DFT results

EAM (force field) gives Cu5CoTi6 in Cmm2 a volume of 14.7 Å^3/atom.
MGGAC predicts that BiAs2SbSe2Te4 in Pm has an effective mass of electrons of 0.36 m0.
DFT-PBEsol gives a neutral Se vacancy in Sc4As3Se in Cmmm (32-atom cell, from the pure elements) a defect formation enthalpy ΔHf of 4.09 eV.
PET-OMat-S (machine-learned potential) predicts that Ir7Co4Fe in P2/m has a heat of formation of 0.01 eV atom⁻¹.
DFT-PBEsol gives the (1 1 0) surface of GaMn2Ge in I4mm (d_slab = 5.7 Å) (remark: doubtful) a surface energy γ of 1.87 J/m².
r2SCAN+D3(BJ) gives the (001) surface of Ti4VN4 in I4/m (4.2 Å film) an E_vac − EF of 2.90 eV.
DFT-HSE06 predicts that Ge4Si7C in R3 has a calculated max. energy gap near EF of 0.723 eV and a calculated energy of the lowest unoccupied state relative to the highest occupied state of 0.723 eV.
TASK predicts that the (11-20) surface of Ca2AsI in R-3m (d_slab = 10.8 Å) has an electron affinity of 1.34 eV.
r2SCAN+rVV10 gives the (0 0 1) surface of SnRuCe in C2/m (d_slab = 14.4 Å) a calculated energy gap of 0.00 eV.
DFT-HSE06 predicts that the (1 0 0) surface of CuBaSF in P4/nmm (d_slab = 8.1 Å) has a surface energy γ of 0.45 J/m².
DFT-PBEsol predicts that the (1 1 0) surface of half-Heusler BiNiHo (d_slab = 4.5 Å) has a highest spin moment of any atom of 3.570 Bohr magnetons.
optB86b-vdW+U gives an I(Se) center in a sheet of VSe2 (12.5% I substitution) a cell spin magnetic moment of 5 Bohr magnetons and a highest spin moment of any atom of 1.593 Bohr magnetons.